Task: estimate the DFT-r2SCAN result for the a-B₀.₈Sc₀.₂O₁.₅/4H-SiC interface (remark: a learned potential made the glass).
Answer: mass density of the insulator 2.054 g/cm³ and optical dielectric constant of the insulator 2.388

Q: What does DFT-r2SCAN give for Nb₂Se/Ge(111)?
A: The interfacial energy γ is 0.20 J m-2.